r²SCAN predicts that Ti3Au2In3 (P-62m) has a V_zz(Au) of -0.98 ×10²¹ V/m² and a quadrupole asymmetry parameter for gold of 0.90.
r²SCAN with spin–orbit coupling predicts that MgCr2O2(PO4)2 (P-1) has an anisotropy constant K of 0.27 MJ/m³, a MAE of 0.14 meV per magnetic atom, a μ₀H_K of 2.3 T, a magnetic hardness parameter of 2.01 and a BH_max limit of 16 kJ/m³.
r²SCAN predicts that the 197Au Mössbauer effect in Y6Ag5Au (Cmmm) has an Au quadrupole splitting of 0.12 mm/s.
r²SCAN with spin–orbit coupling predicts that YFe2AlC (Cmcm) has a Fe orbital moment for magnetization along the b axis of 0.060 μ_B, an Al orbital moment for magnetization along the b axis of -0.004 μ_B, a Fe orbital moment for magnetization along the a axis of 0.038 μ_B and an Al orbital moment for magnetization along the a axis of -0.002 μ_B.
GW (G0W0 from r²SCAN) gives Ca2ZnO3 (Cmc21) a calculated minimum direct band gap of 4.87 eV, a quasiparticle weight at the valence band maximum of 0.77, a spectral weight of the quasiparticle peak at the CBM of 0.84, a calculated band gap with SOC of 4.84 eV and a calculated minimum direct band gap with spin-orbit coupling of 4.87 eV.
r²SCAN+U gives CaEu2AsBr3 (P4/mmm) a θ_CW of -13 K.
r²SCAN with HSE06 band edges predicts that the O_i defect in triclinic La2W2O9 has a 300 K emission peak width (FWHM) for capture of a CBM electron by the -1 charge state of 0.76 eV.
DD-RSH-CAM gives O on F's site in PdF4 (Fdd2) (site 16b at 0.11 0.09 0.26) a (0/1−) CTL above the VBM of 4.56 eV and a (0/1−) CTL below the CBM of 0.96 eV.
r²SCAN with HSE06 band edges predicts that the N_O defect in CaMgP2O7 (P-1) (site 2i at 0.22 0.89 0.02, in the growth that favours it most) has a formation energy with the Fermi level at midgap of 1.03 eV.
r²SCAN gives Ba5(PO4)3Cl (P63/m) a conduction-band polaron mass of 1.8 mₑ.
r²SCAN predicts that the 193Ir Mössbauer effect in Ba2RhIrIn4 (Amm2) has an Ir quadrupole splitting of 3.40 mm/s, a V_zz(Ir) of 22.0 ×10²¹ V/m² and a quadrupole asymmetry parameter for iridium of 0.15.
r²SCAN with spin–orbit coupling gives V3WTe7Se (R3m) a Se orbital moment for magnetization along the a axis of 0.007 μ_B.
r²SCAN gives the neutral Va_La defect in LaBiO4 (C2/c) (La-rich) (remark: ends as another defect, in which one Bi atom has moved into the empty site) a formation energy of 12.6 eV.
r²SCAN with spin–orbit coupling gives La2Co2Ge (C2/c) an anisotropy constant K of 0.13 MJ/m³ and a MAE of 0.043 meV per magnetic atom.
HSE06 with a spin-orbit shift predicts that a lead iodide/zirconium nitride iodide van der Waals heterostructure has a calculated band gap E_g of ZrNI of 1.168 eV and a calculated band gap E_g of PbI2 of 2.450 eV.
r²SCAN+rVV10 and r²SCAN predicts that Sb2S3 (C2/m) has a hole effective mass including the polaron correction of 1.8 mₑ.
HSE06 gives Te vacancy in Ca3SnTe4 (P4/mmm) (site 1d at 0.5 0.5 0.5) a (2+/1+) CTL above the VBM of 0.33 eV, a (2+/1+) CTL below the CBM of 0.64 eV, a (1+/0) CTL above the VBM of 0.38 eV, a (1+/0) CTL below the CBM of 0.59 eV, a (0/1−) CTL above the VBM of 0.85 eV and a (0/1−) CTL below the CBM of 0.12 eV.
r²SCAN with spin–orbit coupling predicts that electrons in the conduction band of Na6Ge2S7 (C2/c) has a (PF/τ)_max (600 K) of 5.0 ×10¹⁰ W/(m K² s) and a (PF/τ)_max (900 K) of 6.3 ×10¹⁰ W/(m K² s).
r²SCAN predicts that SrMgPtGa2 (Imm2) has a V_zz(Pt) of 18.2 ×10²¹ V/m² and a quadrupole asymmetry parameter for platinum of 0.15.
r²SCAN+rVV10 with HSE06 band edges predicts that Ce on In's site in InAlSb2 (I-42d) (in the growth that favours it most) has a formation energy in the -1 charge state with the Fermi level at the valence band maximum of 3.59 eV.
HSE06 predicts that a nearest-neighbor As_C–As_C pair in C (Fd-3m) has a (2+/1+) CTL above the VBM of 3.50 eV and a (2+/1+) CTL below the CBM of 1.80 eV.
GW (G0W0 from HSE06) predicts that NiGe3P4 (I-42m) has a calculated bandgap energy of 0.4 eV.
r²SCAN gives SrSO4 (P6422) (at 300 K) a κ-weighted median phonon group velocity for transport along the most conductive direction of 2.3 km s⁻¹.
HSE06 with spin–orbit coupling predicts that ZrGeTe (P4/nmm) has a Seebeck coefficient S_a of the undoped material at 300 K of 2 μV/K, a Seebeck coefficient S_a of the undoped material at 600 K of 1 μV/K and a Seebeck coefficient S_a of the undoped material at 900 K of 3 μV/K.